Ti₂Pt (I4/mmm, tetragonal) | HSE | theoretical energy band gap 0.00 eV